{"formula": "MgZr5Ru6", "sg": "Immm", "xc": "DFT-r2SCAN", "Drude plasma frequency [eV]": 4.61, "RMS Fermi velocity [×10⁵ m/s]": 6.54, "λ × ρ0 [×10⁻¹⁶ Ω m²]": 16.0, "lowest plasma frequency ωp [eV]": 4.22, "maximum plasma frequency [eV]": 5.04, "product of resistivity and electron mean free path along the most favourable axis [×10⁻¹⁶ Ω m²]": 13.1}
{"formula": "ordered Ta₂In₀.₅Al₀.₅C", "sg": "P6̄m2", "xc": "DFT-r2SCAN", "Drude plasma frequency [eV]": 4.74, "RMS Fermi velocity [×10⁵ m/s]": 5.80, "λ × ρ0 [×10⁻¹⁶ Ω m²]": 13.7, "lowest plasma frequency ωp [eV]": 2.52, "maximum plasma frequency [eV]": 5.52, "product of resistivity and electron mean free path along the most favourable axis [×10⁻¹⁶ Ω m²]": 10.3}
{"formula": "Ca₃Ag₄", "sg": "R3̄", "xc": "DFT-r2SCAN", "Drude plasma frequency [eV]": 3.68, "RMS Fermi velocity [×10⁵ m/s]": 5.51, "λ × ρ0 [×10⁻¹⁶ Ω m²]": 21.4, "lowest plasma frequency ωp [eV]": 3.62, "maximum plasma frequency [eV]": 3.71, "product of resistivity and electron mean free path along the most favourable axis [×10⁻¹⁶ Ω m²]": 21.2}
{"formula": "Ti₆NiSb₂", "sg": "P6̄2m", "xc": "DFT-r2SCAN", "Drude plasma frequency [eV]": 1.86, "RMS Fermi velocity [×10⁵ m/s]": 1.88, "λ × ρ0 [×10⁻¹⁶ Ω m²]": 30.2, "lowest plasma frequency ωp [eV]": 0.96, "maximum plasma frequency [eV]": 2.92, "product of resistivity and electron mean free path along the most favourable axis [×10⁻¹⁶ Ω m²]": 12.5}
{"formula": "YIrZn", "sg": "Pnma", "xc": "DFT-r2SCAN", "Drude plasma frequency [eV]": 3.87, "RMS Fermi velocity [×10⁵ m/s]": 4.75, "λ × ρ0 [×10⁻¹⁶ Ω m²]": 17.5, "lowest plasma frequency ωp [eV]": 3.29, "maximum plasma frequency [eV]": 4.53, "product of resistivity and electron mean free path along the most favourable axis [×10⁻¹⁶ Ω m²]": 12.3}
{"formula": "NiPtZn₆", "sg": "Fmmm", "xc": "DFT-r2SCAN", "Drude plasma frequency [eV]": 7.26, "RMS Fermi velocity [×10⁵ m/s]": 9.55, "λ × ρ0 [×10⁻¹⁶ Ω m²]": 9.51, "lowest plasma frequency ωp [eV]": 6.51, "maximum plasma frequency [eV]": 8.00, "product of resistivity and electron mean free path along the most favourable axis [×10⁻¹⁶ Ω m²]": 8.17}
{"formula": "Fe₅Co₃", "sg": "P4/mmm", "xc": "DFT-r2SCAN", "Drude plasma frequency [eV]": 6.16, "RMS Fermi velocity [×10⁵ m/s]": 7.90, "λ × ρ0 [×10⁻¹⁶ Ω m²]": 12.8, "lowest plasma frequency ωp [eV]": 6.13, "maximum plasma frequency [eV]": 6.22, "product of resistivity and electron mean free path along the most favourable axis [×10⁻¹⁶ Ω m²]": 11.5}
{"formula": "ScFeIn₂", "sg": "Cmcm", "xc": "DFT-r2SCAN", "Drude plasma frequency [eV]": 3.57, "RMS Fermi velocity [×10⁵ m/s]": 4.25, "λ × ρ0 [×10⁻¹⁶ Ω m²]": 18.3, "lowest plasma frequency ωp [eV]": 3.26, "maximum plasma frequency [eV]": 3.79, "product of resistivity and electron mean free path along the most favourable axis [×10⁻¹⁶ Ω m²]": 16.1}
{"formula": "La₂RuAgZn", "sg": "P2₁/m", "xc": "DFT-r2SCAN", "Drude plasma frequency [eV]": 2.94, "RMS Fermi velocity [×10⁵ m/s]": 3.41, "λ × ρ0 [×10⁻¹⁶ Ω m²]": 20.5, "lowest plasma frequency ωp [eV]": 2.46, "maximum plasma frequency [eV]": 3.47, "product of resistivity and electron mean free path along the most favourable axis [×10⁻¹⁶ Ω m²]": 16.0}
{"formula": "SrNiPd₂In₄", "sg": "R3̄m", "xc": "DFT-r2SCAN", "Drude plasma frequency [eV]": 5.10, "RMS Fermi velocity [×10⁵ m/s]": 7.64, "λ × ρ0 [×10⁻¹⁶ Ω m²]": 15.3, "lowest plasma frequency ωp [eV]": 2.79, "maximum plasma frequency [eV]": 5.92, "product of resistivity and electron mean free path along the most favourable axis [×10⁻¹⁶ Ω m²]": 11.6}
{"formula": "CaLa₄Sb₅", "sg": "Immm", "xc": "r2SCAN+rVV10", "Drude plasma frequency [eV]": 2.20, "RMS Fermi velocity [×10⁵ m/s]": 3.54, "λ × ρ0 [×10⁻¹⁶ Ω m²]": 39.6, "lowest plasma frequency ωp [eV]": 1.84, "maximum plasma frequency [eV]": 2.39, "product of resistivity and electron mean free path along the most favourable axis [×10⁻¹⁶ Ω m²]": 33.3}
{"formula": "SrInSnBi", "sg": "Pmmm", "xc": "r2SCAN+rVV10", "Drude plasma frequency [eV]": 6.35, "RMS Fermi velocity [×10⁵ m/s]": 10.3, "λ × ρ0 [×10⁻¹⁶ Ω m²]": 13.4, "lowest plasma frequency ωp [eV]": 5.16, "maximum plasma frequency [eV]": 7.00, "product of resistivity and electron mean free path along the most favourable axis [×10⁻¹⁶ Ω m²]": 11.8}
{"formula": "MgPd₄Ag₄", "sg": "I4/mmm", "xc": "DFT-r2SCAN", "Drude plasma frequency [eV]": 6.28, "RMS Fermi velocity [×10⁵ m/s]": 8.83, "λ × ρ0 [×10⁻¹⁶ Ω m²]": 11.4, "lowest plasma frequency ωp [eV]": 5.99, "maximum plasma frequency [eV]": 6.42, "product of resistivity and electron mean free path along the most favourable axis [×10⁻¹⁶ Ω m²]": 11.2}
{"formula": "Pd₅Se", "sg": "C2/m", "xc": "DFT-r2SCAN", "Drude plasma frequency [eV]": 4.06, "RMS Fermi velocity [×10⁵ m/s]": 3.45, "λ × ρ0 [×10⁻¹⁶ Ω m²]": 11.8, "lowest plasma frequency ωp [eV]": 3.53, "maximum plasma frequency [eV]": 4.40, "product of resistivity and electron mean free path along the most favourable axis [×10⁻¹⁶ Ω m²]": 10.1}
{"formula": "Ba₃Pd₃Au", "sg": "C2/m", "xc": "DFT-r2SCAN", "Drude plasma frequency [eV]": 2.19, "RMS Fermi velocity [×10⁵ m/s]": 4.21, "λ × ρ0 [×10⁻¹⁶ Ω m²]": 45.7, "lowest plasma frequency ωp [eV]": 1.59, "maximum plasma frequency [eV]": 2.64, "product of resistivity and electron mean free path along the most favourable axis [×10⁻¹⁶ Ω m²]": 33.3}
{"formula": "Li₃Si₉B₃₆C", "sg": "R3m", "xc": "DFT-r2SCAN", "Drude plasma frequency [eV]": 1.89, "RMS Fermi velocity [×10⁵ m/s]": 2.21, "λ × ρ0 [×10⁻¹⁶ Ω m²]": 33.0, "lowest plasma frequency ωp [eV]": 1.66, "maximum plasma frequency [eV]": 1.99, "product of resistivity and electron mean free path along the most favourable axis [×10⁻¹⁶ Ω m²]": 30.1}